Simulation summary

With r²SCAN, we obtain for a (221) slab of AlTa3 in #223 a work function of 4.0 eV.

Calculations on Ga3Fe2Mn4 in #139 with r²SCAN yield a magnetic moment of 0.0 μB per atom.

Calculations on Cd4HgO5 in #87 with r2SCAN+rVV10 yield a shear modulus of 45 GPa and a Young's modulus of 123 GPa.

With r2SCAN+rVV10, we obtain for InGeSe in R-3m a calculated least direct gap of 0.40 eV.

Calculations on Nb13LiO33 in #12 with r2SCANh yield a calculated least direct gap of 3.51 eV, a calculated band gap with spin-orbit coupling of 3.07 eV, a density of 4.41 g/cm³ and an energy above competing phases of 20 meV/atom.

With r²SCAN, we obtain for In7Pt4La3 in #12 a ratio of the second-greatest to the greatest of the three principal plasma energies of 0.64, a share of sunlight that a flat surface absorbs of 38 %, a transmittance of daylight through a film 10 nm thick of 27 %, a plasmonic quality −ε1/ε2 at 633 nm of 0.43, a reflectance at 633 nm of 62 % and a contrast of the reflectance between polarisations at 633 nm of 2 points.

With r2SCAN+rVV10, we obtain for Na2Ti3O7-type Ti3Li2O7 a density of 3.48 g/cm³, an energy above competing phases of 30 meV/atom and a cohesive energy of 6.28 eV/atom.

With AMSET without the carriers' screening of phonons (r2SCAN's bands fitted to HSE06's, with spin-orbit coupling), we obtain for ReTe2 in #2 a peak power factor with holes at 600 K by AMSET along the best axis of 42.6 μW/(cm K²), a conductivity with 10¹⁹ holes per cm³ at 600 K by AMSET of 51 S/cm and a mobility with 10¹⁹ holes per cm³ at 600 K by AMSET of 32 cm²/(V s).

With r2SCAN, for the best-conducting or the mean polarisation, we obtain for InPtGe in #129 (remark: above a zero of ε1 at 4.81 eV that is too damped to count) an energy of the lowest plasmon for the best-conducting or the mean polarisation of 14.19 eV.

Calculations on ScGeSe3 in #36 with HSE06+D3 yield a volume of 23 Å³ per atom.

Calculations on Er2Li2B2TeO10 in #14 with HSE (remark: 4f levels left out) yield a calculated least direct gap of 5.29 eV.

With r2SCAN+U, we obtain for Mn2Sr2O5 in #55 a density of 5.35 g/cm³ and an energy above competing phases of -20 meV/atom.